## H4MnPO5F (P-1), neutral O vacancy (site 2 of 5), 24-atom cell, from the pure elements
r2SCAN+rVV10 results
energy of formation: 4.7 eV

## Y4AsTe3 (#139), (100) surface plane, film thickness 6.0 Å
r2SCAN+SOC results
remark: doubtful
density of states N(E) averaged over approximately E_F ± 0.2 eV: 0.469 states/eV per atom

## SnGe5Si8 (#8), neutral Sn antisite on the Ge site (Sn(Ge)) (next to 1 Ge, 1 Si and 2 Sn), pure-element reservoirs, 28-atom supercell
r2SCAN+SOC results
remark: doubtful: it includes the strain energy of another functional's geometry
energy of formation: 0.6 eV

## intermetallic IrCo5Al6 (#65)
PET-OMat-S (machine-learned potential) results
bulk modulus K: 182 GPa

## cobalt silicide (CoSi) (#14), (001) surface plane, film thickness 9.0 Å
DFT-r2SCAN results
density of states N(E) averaged over approximately E_F ± 0.2 eV: 0.417 states/eV per atom

## zirconium gold boride (Zr2AuB2) (#65)
PET-MAD-S 1.6 (machine-learned potential) results
formation energy: -0.8 eV/atom

## AgAlSeS (#24)
PET-OMat-S (machine-learned potential) results
formation energy: -0.7 eV/atom

## rock-salt NbC (#225), Br at the C position (Br(C)), on 1 of 16 sublattice sites
SCAN results
remark: doubtful: it includes the strain energy of another functional's geometry
ΔE_sub: 3.3 eV